First-principles data

r²SCAN+U predicts that Na2MnScO3F (R3m) has a net spin moment of 0.00 Bohr magnetons per atom. r²SCAN+U+rVV10 predicts that Rb2WCl6 (I4/mmm) has a net spin moment of 0.00 Bohr magnetons per atom. r²SCAN predicts that LuZrFe4 (F-43m) has a net spin moment of 1.17 Bohr magnetons per atom. r²SCAN predicts that Gd2OsO7 (Cc) has a net spin moment of 0.00 Bohr magnetons per atom. r²SCAN+rVV10 gives HgAsO3 (P-31m) a net spin moment of 0.00 Bohr magnetons per atom. r²SCAN+U predicts that Ra2TiReO6 (P4mm) has a net spin moment of 0.00 Bohr magnetons per atom. r²SCAN+rVV10 predicts that Gd3NCl6 (Cm) (remark: the magnetic order is undecided) has a net spin moment of 0.70 Bohr magnetons per atom. r²SCAN+U+rVV10 predicts that CsTi2Cl7 (P2/c) has a net spin moment of 0.00 Bohr magnetons per atom. r²SCAN gives K3MoF6 (Fm-3m) (remark: the magnetic order is undecided) a net spin moment of 0.00 Bohr magnetons per atom. r²SCAN predicts that SnReF8 (P4/mmm) has a net spin moment of 0.00 Bohr magnetons per atom. GGA-PBE gives KFeS2 (C2/c) a net spin moment of 0.00 Bohr magnetons per atom. r²SCAN gives Y3Ni2Ge3Si (Fdd2) a net spin moment of 0.00 Bohr magnetons per atom.